compound & space group & case & functional & remark & result \\
\hline
Ag$_{3}$BiSe$_{4}$ & I$\bar{4}$2m, No. 121 & +2.4% (001) biaxial strain, out-of-plane dimension fixed & vdW-DF-cx & - & density of states within about 0.2 eV of the Fermi level 0.735 states/eV per atom; energy relative to the unstrained cell 11.25 meV/atom; mean in-plane stress, positive in tension 2.476 GPa \\
cubic cobalt(II) oxide & Fm$\bar{3}$m, No. 225 & -1.6% (110) biaxial strain & PBEsol+SOC & not the ground state & net moment 1.34 μB per atom \\
Hf3TiRh4Si4 & Cm & - & PBEsol & - & volume 15.1 Å³ per atom \\
Ta$_{6}$WPd & I4/mmm, No. 139 & - & mBEEF & - & density of states within about 0.2 eV of the Fermi level 0.577 states/eV per atom \\
BaAl4 & I4/mmm & - & PBEsol & without LO-TO splitting & top optical phonon 342 cm⁻¹ \\
Ti$_{2}$CrPt & Ama2, No. 40 & - & r²SCAN+rVV10 & not the ground state; doubtful & net moment 0.31 μB per atom \\
IrPTe & P2$_{1}$/c, No. 14 & - & PET-MAD-S 1.6 (machine-learned potential) & without LO-TO splitting & top optical phonon 403 cm⁻¹ \\
CaGe2P2 & R-3m & -0.8% biaxial strain in the (0001) plane & PBEsol & - & volume 19.9 Å³ per atom \\
CsAlS$_{2}$ & Immm, No. 71 & P = 8 GPa & TPSS & - & volume 23.8 Å³ per atom \\
Co2NiSn & P4/mmm & on the lattice of Pd2NiSn & SevenNet-l3i5 (machine-learned potential) & without LO-TO splitting & top optical phonon 161 cm⁻¹ \\
TiCrIrZn & F$\bar{4}$3m, No. 216 & -3% strain along [001], no Poisson relaxation & PET-OMat-S (machine-learned potential) & - & energy relative to the unstrained cell 10.74 meV/atom; uniaxial stress, positive in tension -8.240 GPa \\
AuIn$_{3}$P$_{2}$Te$_{2}$ & P$\bar{4}$m2, No. 115 & - & N12 & - & shear modulus (Hill average) 22.65 GPa; Young's modulus (Hill average) 59.98 GPa; elastic constant C11 89.83 GPa; elastic constant C12 32.73 GPa; elastic constant C13 47.06 GPa; elastic constant C33 78.22 GPa \\
C2H4P4 & Cc & - & rVV10 & - & energy of formation 0.08 eV per atom \\
Hg$_{5}$Se$_{3}$Te$_{2}$ & Imm2, No. 44 & P = 2 GPa & SevenNet-l3i5 (machine-learned potential) & - & volume 31.6 Å³ per atom \\
Cu4AgGa & Cmmm & - & MACE-MPA-0 (machine-learned potential) & - & volume 13.6 Å³ per atom \\
beta-krypton difluoride & - & - & rVV10 & without LO-TO splitting & top optical phonon 494 cm⁻¹ \\